Compound & Space group & Functional & Remark & Site magnetic moment (max.) [Bohr magnetons] & Magnetisation μ$_{0M}$ [T] & Energy of the lowest non-ferromagnetic order relative to the ferromagnetic state [meV per magnetic atom] \\
\hline
monoclinic Ca$_3$PdV$_4$(PO$_4$)$_8$ & C2/m & r²SCAN+U & the magnetic order is undecided & 1.40 & 0.04 & -9 \\